Compound & Space group & Case & Theory & Remark & net magnetization [Bohr magnetons per atom] & experiment \\
\hline
CoCu3 & I4/mmm & - & r²SCAN & - & 0.5 & - \\
MnIr4Ge6 & I-42m & on the lattice of MnCo4Ge6 & PBEsol & - & 0.4 & - \\
Mn3Ge & Pm-3m & +1.5% uniaxial strain along [001] & PBEsol & - & 1.3 & unstrained Mn3Ge (D0_22, I4/mmm): saturation moment per atom 0.23 μB (298 K, composition Mn3.4Ge) \\
cubic perovskite BaVO3 & - & -1.5% uniaxial strain along [111] & PBEsol & doubtful & 0.1 & - \\
UPt & Cmcm & +1.2% biaxial strain in the (001) plane & PBEsol+SOC & doubtful: a label or description may not fit the structure that was computed & 0.3 & unstrained UPt (CrB type, Cmcm): saturation moment per atom 0.113 μB \\
orthorhombic CrI2 & - & - & LDA & - & 1.3 & - \\
CePd2Zn3 & P6/mmm & on the lattice of CeFe2Zn3 & PBEsol & - & 0.0 & - \\
PbTi2RuO6 & Fm-3m & at 8 GPa & r²SCAN & - & 0.4 & - \\